Formula  System  Functional  Shortest bonded W–F distance [Å]  d_max(W–F) [Å]  Shortest bond length from W to oxo [Å]  Longest bond length from W to oxo [Å]  W–OH bond length [Å]
[WO2F3(OH)]²⁻ dianion in the aqueous phase  S = 0 state in a distorted octahedral environment  B3LYP-D4/C-PCM with no outer waters  1.974  2.060  1.755  1.761  1.965